DFT results

compound & case & theory & remark & result \\
\hline
model native oxide of Mo: a-MoO3, 4.1 OH nm⁻² & reaction O-[C4H12NSi]* + MoCl5 → O-MoCl4* + [C4H12NSi]Cl at a full inhibitor layer of bis(dimethylamino)dimethylsilane (bound by SiMe2(NMe2)2 + H* → SiC4H12N* + C2H7N; 2.0 per nm²), supercell area of 1.46 nm² & optB88-vdW//r2SCAN+rVV10 & not checked against measurements; one patch of a glass that a learned potential made & ETS relative to the separated reactants -0.13 eV; reaction energy before product desorption, relative to the separated reactants -0.57 eV; reaction energy including product desorption, relative to the separated reactants -0.14 eV \\
β-Si3N4(0001) with 6.0 OH and 6.0 NH per nm², carrying the product of Ru(chd)(CO)3 → Ru(chd)(CO)2* + CO & reaction Ru(chd)(CO)2* + H2 → RuH(CO)2(chd·H)* (and then RuC8H10O2 leaves to the gas), supercell area of 1.50 nm² & rev-vdW-DF2//r2SCAN+rVV10 & not checked against measurements; the reference surface relaxed to a lower form; the slab has a lower form & reaction energy before product desorption, relative to the separated reactants -0.49 eV; reaction energy including product desorption, relative to the separated reactants 0.16 eV; energy cost of desorbing the volatile by-product 0.65 eV \\
amorphous HfO2 with 6.7 OH/nm² & reaction Hf(NMe2)4 → HfC8H24N4(H)* (in which the surface's O-H bond parts, with what it took from the surface in brackets; Hf(NMe2)4 = tetrakis(dimethylamido)hafnium) at a full inhibitor layer of 1-octanethiol (bound by OctSH + OH* → C8H17S* + H2O; 4.2 per nm²), 1.19 nm² supercell, gas pressure 10 Pa & transition-state theory on rev-vdW-DF2//r2SCAN+rVV10 & not checked against measurements; from a constrained structure, not a true saddle; one patch of a glass that a learned potential made; with estimated vibrations & decadic logarithm of the rate coefficient in s⁻¹ for reaction out of the adsorbed state at 250 °C -29.9 \\
amorphous Al2O3 with 7.2 OH per nm² & reaction MoCl5 → MoCl4* + Cl* at a full inhibitor layer of octylphosphonic acid (bound by OctPO3H2 → OctPO3H2*; 4.5 per nm²), less one molecule per cell,, 1.11 nm² cell, gas at 10 Pa & transition-state theory on optB88-vdW//r2SCAN+rVV10 & not checked against measurements; a product has no bond to the surface, and might desorb; a surface atom is drawn up, over an unknown barrier; an unconfirmed saddle; one patch of a glass that a learned potential made; the reference layer relaxed to a lower form; the slab has a lower form; with estimated vibrations & log10(r_net / s⁻¹) per site at 250 °C, competing reactions neglected -10.1; log10(r_net / s⁻¹) per site at 400 °C, competing reactions neglected -8.4; log10(r_net / s⁻¹) per site at 550 °C, competing reactions neglected -7.4 \\
bare Cu(111) surface & reaction [C3H7O]* + HfCl4 → Cl* + [C3H7O]HfCl3 at a full inhibitor layer of isopropanol (bound by iPrOH → C3H7O* + ½ H2; 3.4 per nm²), 1.48 nm² supercell, gas pressure 10 Pa & transition-state theory on rev-vdW-DF2//r2SCAN+rVV10 & not checked against measurements; an upper limit; with estimated vibrations & log10 of the reaction probability per surface collision at 250 °C 0.0 \\
TiN (100), bare & reaction [C4H7O]* + Mo(CO)6 → [C4H7O]Mo(CO)5* + CO at a full inhibitor layer of butanal (bound by butanal → C4H7O* + ½ H2; 5.6 per nm²), less one molecule per cell,, supercell area of 1.78 nm² & r2SCAN+rVV10 & an unconfirmed saddle & transition-state Mo–O distance (reacting atoms) 2.95 Å; transition-state Mo–C distance (reacting atoms) 3.10 Å \\
bare W(110) & reaction Ru(tmm)(CO)3 → C7H5O3Ru* + H* (by C-H scission; Ru(tmm)(CO)3 = tricarbonyl(trimethylenemethane)ruthenium) at a full inhibitor layer of aniline (bound by aniline → C6H6N* + ½ H2; 2.7 per nm²), 1.48 nm² cell & optB88-vdW//r2SCAN+rVV10 & not checked against measurements; an unconfirmed saddle & ETS relative to the separated reactants 1.13 eV; barrier height measured from the adsorbed state 1.95 eV; ΔETS, inhibited minus uninhibited surface, each at its best site 5.72 eV \\
bare TaN(100), cubic phase, distorted & MoCl5 adsorbed on a full inhibitor layer of (dimethylamino)trimethylsilane (bound by SiMe3(NMe2) → SiC5H14N* + ½ H2; 1.9 per nm²), supercell area of 1.54 nm² & transition-state theory on rev-vdW-DF2//r2SCAN+rVV10 & not checked against measurements; its electronic state is in doubt; the ideal slab's distortion is peculiar to this cell; with estimated vibrations & activation energy of non-dissociative desorption at 400 °C (Arrhenius) 5.72 eV; log10(k_des/s⁻¹) for molecular desorption at 250 °C -35.5; log10(k_des/s⁻¹) for molecular desorption at 400 °C -23.2; log10(k_des/s⁻¹) for molecular desorption at 550 °C -15.4 \\
bare tetragonal W2N(001), of the β-Mo2N type & HfCl4 adsorbed, 1.46 nm² cell & r2SCAN+rVV10 & the slab has a lower form & minimum Cl(molecule)–W(surface) distance 2.51 Å; max. Δd/d0 of the molecule's Hf-Cl bonds on adsorption 9 %; net QTAIM (Bader) charge of the adsorbed species -0.80 e \\
amorphous SiO2 with 4.1 OH/nm² & MoO2Cl2 adsorbed on a full inhibitor layer of phenylphosphonic acid (bound by PhPO3H2 + OH* → PC6H6O3* + H2O; 3.4 per nm²), less one molecule per cell,, 1.45 nm² supercell, gas pressure 10 Pa & transition-state theory on optB88-vdW//r2SCAN+rVV10 & not checked against measurements; one patch of a glass that a learned potential made; the slab has a lower form; with estimated vibrations & log10 of the equilibrium fractional coverage of the molecular (non-dissociated) precursor state at 400 °C, ignoring its reactions -3.5 \\
bare Mo(110) surface & WCl5 adsorbed, supercell area of 1.12 nm² & transition-state theory on rev-vdW-DF2//r2SCAN+rVV10 & this method missed its lab check on desorption & activation energy of non-dissociative desorption at 250 °C (Arrhenius) 5.55 eV; log10(k_des/s⁻¹) for molecular desorption at 150 °C -48.1; log10(k_des/s⁻¹) for molecular desorption at 250 °C -35.4; log10(k_des/s⁻¹) for molecular desorption at 350 °C -26.9; log10(k_des/s⁻¹) for molecular desorption at 450 °C -20.7 \\
bare Ru(0001) & reaction HfCl4 → HfCl4* (between the inhibitors) at a full inhibitor layer of (dimethylamino)dimethyl(octyl)silane (bound by SiMe2(nOct)(NMe2) → SiC12H28N* + ½ H2; 1.9 per nm²), less one molecule per cell,, 1.57 nm² cell, gas at 10 Pa & transition-state theory on rev-vdW-DF2//r2SCAN+rVV10 & not checked against measurements; from a constrained structure, not a true saddle; the inhibitors move aside, over an unknown barrier; the reference layer relaxed to a lower form; the top may be a constrained point on the way into the layer; with estimated vibrations & base-10 logarithm of the reverse rate coefficient in s⁻¹ at 250 °C -6.9; log10 of the reaction probability per surface collision at 250 °C -0.1 \\
2×1 reconstruction of Si(100) with one OH and one H coadsorbed on each dimer and OH at the same end of every dimer in a row & tricarbonyl(trimethylenemethane)ruthenium adsorbed, supercell area of 1.18 nm² & ωB97M-V//r2SCAN+rVV10 & not checked against measurements & E_ads of the molecule (negative = bound) -0.61 eV \\
Si0.5Ge0.5(100)-(2×1), with one Cl on each dimer atom & reaction Cl* + Si3H8 → H* + SiH(SiH3)2Cl, 1.22 nm² cell & HSE06-D3(BJ)//r2SCAN+rVV10 & not checked against measurements; one random arrangement of the alloy & reaction energy before product desorption, relative to the separated reactants -0.68 eV; reaction energy including product desorption, relative to the separated reactants -0.16 eV; energy cost of desorbing the volatile by-product 0.52 eV \\
amorphous WO3 with 4.1 OH per nm² (a model of tungsten's native oxide) & reaction O-H* + MoCl5 → O-MoCl4* + HCl at a full inhibitor layer of acetic acid (bound by AcOH + OH* → C2H3O2* + H2O; 3.4 per nm²), less one molecule per cell,, 1.46 nm² cell & HSE06-D3(BJ)//r2SCAN+rVV10 & not checked against measurements; a product has no bond to the surface, and might desorb; its electronic state is in doubt; may be too low, as electrons probably enter the slab's coarsely sampled conduction band; one patch of a glass that a learned potential made & reaction energy including product desorption, relative to the separated reactants 0.41 eV \\
bare Rh(111) surface & reaction Hf(NMe2)4 → Hf(NMe2)3* + NMe2* (Hf(NMe2)4 = tetrakis(dimethylamido)hafnium) at a full inhibitor layer of butanethiol (bound by BuSH → C4H9S* + ½ H2; 7.0 per nm²), less one molecule per cell,, supercell area of 0.99 nm² & r2SCAN+rVV10 & not checked against measurements; a surface atom is drawn up, over an unknown barrier; from a constrained structure, not a true saddle; r2SCAN+rVV10's magnetism here may be an artefact; the reference layer relaxed to a lower form & ETS relative to the separated reactants 5.33 eV; barrier height measured from the adsorbed state 5.97 eV; ΔETS, inhibited minus uninhibited surface, each at its best site 8.57 eV \\
hydroxylated monoclinic ZrO2(-111), with 4.5 bridging OH per nm², carrying the product of Ru(dmbd)(CO)3 → Ru(dmbd)(CO)2* + CO & reaction Ru(dmbd)(CO)2* + H2 → Ru(dmbd)(CO)(H2)* + CO, supercell area of 1.33 nm² & r2SCAN+rVV10 & not checked against measurements & barrier height measured from the adsorbed state 1.81 eV; ETS relative to the separated reactants 1.61 eV; reaction energy before product desorption, relative to the separated reactants 1.23 eV; reaction energy including product desorption, relative to the separated reactants 1.37 eV; energy cost of desorbing the volatile by-product 0.14 eV \\
AlN(0001), with NH2 on three in four of the top Al atoms and NH3 on the rest, carrying the product of RuCpEt(CO)2 → Ru(C5H5)Et(CO)* + CO & H2 adsorbed, supercell area of 1.00 nm² & optB88-vdW//r2SCAN+rVV10 & not checked against measurements; the polar slab has an unscreened field; the precursor's own reaction is doubtful & E_ads of the molecule (negative = bound) -0.13 eV \\
NiAl (110), bare & reaction Hf(NMe2)4 → Hf(NMe2)3* + NMe2* (Hf(NMe2)4 = tetrakis(dimethylamido)hafnium) at a full inhibitor layer of butanethiol (bound by BuSH → C4H9S* + ½ H2; 6.5 per nm²), supercell area of 0.92 nm² & r2SCAN+rVV10 & a surface atom is drawn up, over an unknown barrier; an inhibitor lifts off the surface, over an unknown barrier; an unconfirmed saddle; includes a rearrangement of the surface & atoms-in-molecules (AIM) charge of the reacting Ni atom at the transition state 0.25 e; atoms-in-molecules (AIM) charge of the reacting Hf atom at the transition state 2.28 e; atoms-in-molecules (AIM) charge of the reacting N atom at the transition state -1.14 e \\
TiC (100), bare & reaction MoOCl4 → MoOCl3* + Cl*, 1.21 nm² supercell, gas pressure 10 Pa & transition-state theory on r2SCAN+rVV10 & this method missed its lab check on sticking probabilities; the product can fall back, so it assumes a further step that takes 1 s & log10(r_net / s⁻¹) per site at 150 °C, competing reactions neglected 1.9; log10(r_net / s⁻¹) per site at 250 °C, competing reactions neglected 1.6; log10(r_net / s⁻¹) per site at 350 °C, competing reactions neglected 1.3; log10(r_net / s⁻¹) per site at 450 °C, competing reactions neglected 1.2 \\